Computed values

Within rSCAN, hexagonal Si$_{2}$Ta is found to have a DOS near E$_{F}$ (about ±0.4 eV) of 0.277 states/eV per atom.